{"compound": "isolated slab with 4 metal-atom layers built from bulk P21/c HfO2 in the (001) orientation", "system": "adsorbate-free", "method": "r2SCAN+rVV10", "remark": "not checked against measurements", "mean cation q_Bader (cation layer 1 from the surface, two-face average) [e]": 2.59, "mean cation q_Bader (cation layer 2 from the surface, two-face average) [e]": 2.65}